Simulation summary

r²SCAN run on Ga2Ti5As in Amm2, orthorhombic finished: calculated VBM–CBM gap = 0.00 eV
r²SCAN+U run on Co3TeO6 in C2/c, monoclinic finished: calculated VBM–CBM gap = 1.90 eV
HSE06 run on Al3NdBr12 in P3121, trigonal (remark: 4f levels left out) finished: calculated VBM–CBM gap = 4.64 eV
r²SCAN run on Ba2PtZn6 in P-3m1 finished: calculated VBM–CBM gap = 0.00 eV
GW (G₀W₀@r²SCAN) run on InBi3S6 in R3m, rhombohedral finished: calculated VBM–CBM gap = 1.53 eV
r²SCAN+rVV10 run on Cu4Sr3Ba in P3m1, trigonal finished: calculated VBM–CBM gap = 0.00 eV
HSE06 run on Mg2NbN3 in Cmc21 finished: calculated VBM–CBM gap = 3.80 eV
r²SCAN run on YbYAl6(BO3)8 in R32 finished: calculated VBM–CBM gap = 0.46 eV
HSE06 run on Hg3NaK4F12 in Im-3m, cubic finished: calculated VBM–CBM gap = 0.00 eV
HSE06 run on BaCaNiF6 in P-31c finished: calculated VBM–CBM gap = 6.59 eV
HSE06 run on MgB4O7 in Cmcm, orthorhombic finished: calculated VBM–CBM gap = 8.93 eV
HSE06 run on EuBi3O4Br4 in P4mm finished: calculated VBM–CBM gap = 1.33 eV